HSE12s run on Al3Ni5 (Cmmm, #65), +3% isotropic strain within the (010) plane (remark: without LO-TO splitting) finished: highest Γ-point phonon frequency = 377 cm^-1
DFT (PBEsol) run on Al3AsInSb3 (P3m1, #156) (remark: without LO-TO splitting) finished: highest Γ-point phonon frequency = 344 cm^-1
DFT (PBEsol) run on Cu2GeSc2Sn (P3m1, #156) (remark: without LO-TO splitting) finished: highest Γ-point phonon frequency = 271 cm^-1
r2SCAN+D3(BJ) run on S2Se4Zr3 (P-3m1, #164), +1% isotropic strain within the (0001) plane (remark: without LO-TO splitting) finished: highest Γ-point phonon frequency = 320 cm^-1
DFT (r2SCAN) run on SrPb2Bi (P4/mmm), -0.8% biaxial strain in the (110) plane (remark: without LO-TO splitting) finished: highest Γ-point phonon frequency = 126 cm^-1
hybrid DFT (HSE06) run on CrRh (P4/mmm, #123) (remark: without LO-TO splitting) finished: highest Γ-point phonon frequency = 212 cm^-1
DFT (r2SCAN) run on CdHg3ZnS5 (R3m), at 2 GPa (remark: without LO-TO splitting) finished: highest Γ-point phonon frequency = 335 cm^-1
SOGGA run on Al3As4Sb (P3m1, #156) (remark: without LO-TO splitting) finished: highest Γ-point phonon frequency = 360 cm^-1
DFT (PBEsol) run on CNbRuZr (P-6m2, #187) (remark: without LO-TO splitting) finished: highest Γ-point phonon frequency = 597 cm^-1
PET-OMat-S (machine-learned potential) run on CaCuAsN (P4/nmm) (remark: without LO-TO splitting) finished: highest Γ-point phonon frequency = 756 cm^-1
DFT (PBEsol) run on Mg2SiGeAs4 (I-4) (remark: without LO-TO splitting) finished: highest Γ-point phonon frequency = 381 cm^-1
DFT (r2SCAN) run on AlGaLu3N5 (I4mm, #107), with the lattice vectors of Sc3GaAlN5 (remark: without LO-TO splitting) finished: highest Γ-point phonon frequency = 857 cm^-1